When an interstitial Rh atom (Rhᵢ) in GaN (charge +2, spin 1/2, about Cs symmetry, nucleus: Ga with 4 N at 1.82 to 2.07 Å and 1 Rh at 2.29 Å, 2.29 Å from the atom with the most spin) is calculated with r2SCAN on HSE06 geometries (remark: the isotropic part lacks core polarization; in a test radical the isotropic part was over 25% off the all-electron value), the isotropic ⁶⁹Ga hyperfine coupling a is -23.8 MHz and the axial ⁶⁹Ga hyperfine coupling b (A∥ = a + 2b) is 1.35 MHz.